Calculations on Hf₃Bi (space group Pm3̄n) with r²SCAN yield a density of states within about 0.2 eV of the Fermi energy of 1.165 states/eV per atom.
Calculations on Ni₂Ge (dinickel germanide) (space group P6₃/mmc) with LDA yield a density of states within about 0.2 eV of the Fermi energy of 0.578 states/eV per atom.
With PBEsol, we obtain for EuZn₂GaSi (space group I4mm) (remark: doubtful) a density of states within about 0.2 eV of the Fermi energy of 0.874 states/eV per atom.
Calculations on Pb₂In₂STe₄ (space group R3m) with r²SCAN yield a density of states within about 0.2 eV of the Fermi energy of 0.220 states/eV per atom.
Calculations on WAl₂ (space group Cmcm) with HSEsol yield a density of states within about 0.2 eV of the Fermi energy of 0.172 states/eV per atom.
With PBEsol, we obtain for TiMoGe₂Si₂ (space group Amm2) a density of states within about 0.2 eV of the Fermi energy of 0.421 states/eV per atom, a G_VRH of 126.5 GPa, an isotropic Young's modulus in the Voigt–Reuss–Hill (VRH) scheme of 302.8 GPa, a polycrystalline Poisson's ratio ν (Hill average) of 0.197, a longitudinal acoustic velocity (polycrystalline average) of 7.094 km s⁻¹ and a shear sound speed (polycrystalline) of 4.359 km s⁻¹.
Calculations on BaNiBr₆ (space group R3̄m) with rSCAN yield a density of states within about 0.2 eV of the Fermi energy of 0.322 states/eV per atom.
With r²SCAN, we obtain for TaTiC (space group Cm) (lattice parameters set to TaVC values) a density of states within about 0.2 eV of the Fermi energy of 0.643 states/eV per atom.
Calculations on LaPt5P (space group P4/mmm) with BEEF-vdW yield a density of states within about 0.2 eV of the Fermi energy of 0.398 states/eV per atom.
Calculations on TaRhNi₄ (space group F4̄3m) (biaxially strained by +1.5% in the (001) plane) with BLYP yield a density of states within about 0.2 eV of the Fermi energy of 1.250 states/eV per atom, a strain energy per atom of 5.550 meV atom⁻¹ and an average of the two in-plane principal stresses (tension taken as positive) of 4.500 GPa.
Calculations on Ga5Si (space group P-62m) (on the lattice of Al5Si) with rev-vdW-DF2 yield a density of states within about 0.2 eV of the Fermi energy of 0.398 states/eV per atom.
With PBEsol+SOC, we obtain for SrMgAg (space group I4/mmm) a density of states within about 0.2 eV of the Fermi energy of 0.714 states/eV per atom.
Calculations on CaCo₂Si₂ (space group I4/mmm) with LDA yield a density of states within about 0.2 eV of the Fermi energy of 0.417 states/eV per atom.
With r²SCAN, we obtain for Sc₃Pd₂Zn₃ (space group P6̄2m) a density of states within about 0.2 eV of the Fermi energy of 0.593 states/eV per atom.
Calculations on ScPb (space group Cmcm) with LDA yield a density of states within about 0.2 eV of the Fermi energy of 0.617 states/eV per atom and a ⟨vF⟩ of 4.272 10⁵ m/s.
Calculations on Fe3Al2Si (space group P4/mmm) with r²SCAN yield a density of states within about 0.2 eV of the Fermi energy of 0.628 states/eV per atom, a spin polarization near EF of 9.34 % and a highest spin moment of any atom of 2.563 μB.